{"compound": "B1 MgO", "system": "Ni at the Mg position (Ni_Mg), charge 0, spin 1, about Oh symmetry, nucleus: Ni with 6 O at 2.11 Å, part of the defect and with the most spin", "method": "r2SCAN on HSE06 geometries", "remark": "transition-metal guests' couplings missed their lab check; much of the isotropic part may be the PAW potential's error; the orbital term is left out, and may be large", "isotropic ⁶¹Ni hyperfine interaction [MHz]": 65.1}